Calculated properties

| compound | space group | system | method | remark | result | measured |
|---|---|---|---|---|---|---|
| SrHfCu4Al2 | P-6m2 | Co substituting for Cu (7-fold site), 1 in 16 | DFT-PBEsol | - | substitution energy 0.14 eV | - |
| Ag8Sb | I4/mmm, No. 139 | (100) facet, 4.3 Å film | DFT (LDA) | - | density of states within about 0.2 eV of the Fermi energy 0.376 states/eV per atom | - |
| CaMgS2 | - | (001) surface slab, about 8 Å thick (on the ordered crystal's own axes), with Mn for the outermost Mg | HISS | - | ionization energy 5.54 eV | - |
| zircon-type DyVO4 | - | - | PBEsol+U | - | largest on-site spin moment 4.936 μ_B | ordered moment = 9 μB (for Dy, 1.85 K) |
| MgZn2SSe2 | Imm2, No. 44 | (010) facet, 10.0 Å film | DFT-HSE06 | - | calculated energy band gap 3.07 eV | - |
| NdCuGa3 | I4mm | - | PBEsol+U | - | total magnetic moment per atom 0.62 μ_B/atom | - |
| TaW2Mo | F-43m | (110) surface, 6.7 Å film | DFT-r2SCAN | - | average distance from each atom to its closest neighbor 2.702 Å; vertical distance between the film's topmost and bottommost nuclei 4.521 Å; minimum atomic pair distance r_min 2.663 Å | - |
| NiCuIn3 | P3m1 | neutral Cu-on-Ni antisite, 30-atom cell | DFT-r2SCAN | - | density of states within about 0.4 eV of the Fermi energy 0.260 states/eV per atom | - |
| CsCr5Se8 | C2/m, No. 12 | neutral point defect Va_Cr (site 3 of 3), 28-atom cell | DFT-PBEsol | doubtful: it relaxed to a cell whose proportions differ from the given one's by over 8% | net spin magnetisation per cell 24 μ_B; largest on-site spin moment 2.876 μ_B | - |
| CrRh2 | I41/amd | (001) surface, 22.6 Å film | DFT-PBEsol | - | density of states within about 0.2 eV of the Fermi energy 1.048 states/eV per atom; spin polarization ratio near the Fermi energy 38.97 %; largest on-site spin moment 2.686 μ_B | - |
| HfZrNb2Sn2 | I4mm, No. 107 | (100) facet, 6.0 Å film | SOGGA | doubtful: it includes the strain energy of another functional's geometry | surface energy per unit area 2.24 J m⁻² | - |
| ScCoBN | P4/nmm, No. 129 | - | DFT (LDA) | - | density of states within about 0.2 eV of the Fermi energy 0.301 states/eV per atom | - |
| CuSiO3 | Pmma, No. 51 | - | rev-vdW-DF2 | not the ground state | largest on-site spin moment 0.634 μ_B | - |
| Hf2ZrN2 | R3m, No. 160 | neutral point defect Va_Hf (site 2 of 2), 35-atom cell | DFT-PBEsol | doubtful: the average over energy may be far from the value at the Fermi level itself, and can even change the other way | density of states within about 0.4 eV of the Fermi energy 0.557 states/eV per atom | - |
| In3Al2PAs4 | Imm2 | (100) surface, 8.3 Å film | N12-SX | - | ionization energy 5.39 eV | - |
| BaCaZn | - | (110) surface slab, about 11 Å thick, with La for the outermost Ba | DFT-r2SCAN | - | workfunction 3.03 eV | - |
| Zr2Ti2N3 | C2/m | (001) surface, 10.2 Å film | MACE-MPA-0 (machine-learned potential) | - | surface energy per unit area 1.82 J m⁻² | - |
| CaCu3Ir4O12 | Im-3, No. 204 | point defect Ag_Cu, 1 in 6 | SG4 | - | density of states within about 0.4 eV of the Fermi energy 0.682 states/eV per atom | - |
| Ca4PdIn | C2/c, No. 15 | (001) facet, 5.6 Å film | MACE-MPA-0 (machine-learned potential) | - | surface energy per unit area 0.48 J m⁻² | - |
| grattarolaite (Fe3PO7) | R3m, No. 160 | neutral point defect Va_O (3-fold site), 33-atom cell | DFT-r2SCAN | not the ground state | net spin magnetisation per cell 43 μ_B; largest on-site spin moment 4.135 μ_B | - |
| MoReS3Se | Cm, No. 8 | nanosheet, 2 layers | optB88-vdW | doubtful | workfunction 4.20 eV | - |
| Nb3WMo2 | Cmmm | (100) surface, 9.0 Å film | DFT-HSE06 | - | calculated energy band gap 0.00 eV | - |
| ScRh6As4 | P-6m2, No. 187 | point defect Si_As (9-fold site), 1 in 12 | DFT-r2SCAN | - | a-axis length 7.187 Å; c-axis length 3.715 Å; average distance from the impurity site to the 9 nearest atoms 2.487 Å; lattice volume change on a per-atom basis -0.742 % | - |
| LaNiGa | P63/mmc | (11-20) surface, 6.4 Å film | HSEsol | - | workfunction 3.40 eV | - |
| InGa3P3As | Amm2, No. 38 | neutral point defect Va_As, 32-atom cell | DFT-HSE06 | doubtful: the k-mesh, or the interpolation on it, may be too coarse | calculated widest band gap in the vicinity of the Fermi level 0.799 eV; calculated energy gap between occupied and unoccupied states 0.000 eV; net spin magnetisation per cell 0.500 μ_B; largest on-site spin moment 0.081 μ_B | - |
| cinnabar-type HgO | - | point defect Se_Hg, 1 in 12 | vdW-DF-cx | doubtful: it includes the strain energy of another functional's geometry | substitution energy 1.96 eV | - |
| Pt3AuPd2Cu6 | I4mm, No. 107 | - | PET-OMat-S (machine-learned potential) | - | bulk modulus 168 GPa | - |
| La2Sn2O7 | Fd-3m, No. 227 | point defect Cu_Sn, 1 in 8 | PBE0 | - | calculated widest band gap in the vicinity of the Fermi level 2.308 eV; net spin magnetisation per cell 1 μ_B; largest on-site spin moment 0.473 μ_B | undoped La2Sn2O7 (pyrochlore, Fd-3m): band gap = 4.5 eV |
| AuBi2Sb | R-3m, No. 166 | (10-10) facet, 6.2 Å film | r2SCAN+D4+SOC | - | density of states within about 0.2 eV of the Fermi energy 0.368 states/eV per atom | - |
| La2S3 | C2/m, No. 12 | (010) facet, 12.6 Å film | DFT-HSE06 | - | calculated energy band gap 3.20 eV | bulk La2S3 (phase not stated): band gap = 2.8 eV |
| In3Ga4AlAs8 | Cm, No. 8 | neutral point defect Va_In (site 1 of 3), 32-atom cell, from the pure elements | vdW-DF2 | doubtful: it includes the strain energy of another functional's geometry | E_f 1.56 eV | - |
| PtPd2Al | Fmmm, No. 69 | point defect Ni_Al, 1 in 8 | DFT-r2SCAN | - | density of states within about 0.4 eV of the Fermi energy 0.650 states/eV per atom; spin polarization ratio near the Fermi energy -10.13 %; net spin magnetisation per cell 1.765 μ_B; largest on-site spin moment 1.173 μ_B | - |